Computed values

Within HSE, Mg$_{2}$ZnBeTe$_{4}$ [I$\bar{4}$] is found to have a valence band complexity factor N$_{v}$*K* from HSE06 of 1.7, a smallest principal hole effective mass (HSE06) of 0.62 m_e, a HSE06-calculated hole mass m$_{h}$ along the highest-mass direction of 0.65 m_e, a minimum same-k energy spacing between the topmost valence band and the next near the valence band maximum in HSE06 of 0.01 eV, an assured HSE06 complexity factor for holes of 1.7 and an assured hole density-of-states effective mass (HSE06) of 0.91 m_e.